crystal & symmetry & case & method & remark & result & observed \\
\hline
Cu$_{7}$Zn$_{2}$ & - & (10$\bar{1}$0) surface slab, approximately 12 Å thick, with Au on the outermost Cu sites & HISS & doubtful & electron work function 4.8 eV & - \\
orthorhombic Cd$_{2}$Zn$_{2}$SSe$_{3}$ & Amm2 & bismuth-on-selenium substitution (Bi$_{\mathrm{Se}}$) (site 2 of 2), sublattice concentration 1/12 & r2SCAN+D3(BJ) & - & total spin moment per cell 1 μ_B; largest on-site spin moment 0.242 μ_B & - \\
MgAuP & P3m1 & (11-20) surface, 8.2 Å film & HISS+SOC & - & calculated E$_{gap}$ 0.7 eV & - \\
tetragonal TaMo (110) surface & I4/mmm & 4.8 Å thick & r²SCAN & - & electron work function 3.6 eV & - \\
tetragonal NiAlS$_{2}$ & I$\bar{4}$2d & - & GGA-PBEsol & - & bulk modulus K 99 GPa & - \\
CoPtNi2Al4 & P4mm & (110) surface, 4.1 Å film & PBEsol+SOC & doubtful: it includes the strain energy of another functional's geometry & surface energy γ 1.9 J/m² & - \\
cubic NbV$_{2}$ & Fd$\bar{3}$m & titanium-on-niobium substitution (Ti$_{\mathrm{Nb}}$), sublattice concentration 1/8 & GGA-PBEsol & - & density of states within about 0.4 eV of the Fermi energy 1.329 states/eV per atom & - \\
Mg5ZnN4 & Pmmn & Si substituting for N (6-fold site), 1 in 16 & r²SCAN & - & total spin moment per cell 1 μ_B; largest on-site spin moment 0.221 μ_B & - \\
MoIrAl & - & (001) surface slab, thickness ≈ 11 Å, indexed as {10-10} in the underlying hexagonal cell, Ru substituted for the outermost Al & GGA-PBEsol & - & mean NN distance 2.468 Å; thickness t measured between outermost atomic centres 9.938 Å; nearest-neighbour distance from a substitution site to the rest of the slab 2.493 Å & - \\
tetragonal Sr$_{2}$Pt$_{3}$PdAl$_{4}$ & P$\bar{4}$m2 & neutral aluminum-on-platinum antisite (Al$_{\mathrm{Pt}}$) (4-fold site), 30 atoms per supercell & r²SCAN & - & density of states within about 0.4 eV of the Fermi energy 0.466 states/eV per atom & - \\
tetragonal Hf$_{3}$Cu (110) surface & P4/mmm & 11.0 Å thick & HSE & - & calculated E$_{gap}$ 0.0 eV & - \\
chalcopyrite ZnSnP2 & I-42d & Ag substituting for Zn, 1 in 8 & HSE & - & calculated widest gap in the density of states around E$_{F}$ 1.365 eV; calculated HOMO-LUMO energy gap ΔE$_{HL}$ 0.000 eV & undoped ZnSnP2 (I-42d): band gap = 1.66 eV (298 K, direct) \\
monoclinic BiSbSe$_{2}$Te & P2$_{1}$/m & 2D sheet, layer count 1 & LDA & - & electron affinity (EA) 4.9 eV & - \\
cubic Nb$_{3}$Au & Pm$\bar{3}$n & calcium-on-niobium substitution (Ca$_{\mathrm{Nb}}$), sublattice concentration 1/24 & HSE & - & substitutional energy 1.3 eV & - \\
tetragonal LaSc$_{2}$Ga$_{2}$ (100) surface & I4/mmm & 6.6 Å thick & HSE & - & calculated E$_{gap}$ 0.0 eV & - \\
CdSn2O2Br2 & C2/m & sheet, 2 layers & HSE & - & calculated minimum direct band gap 3.032 eV & - \\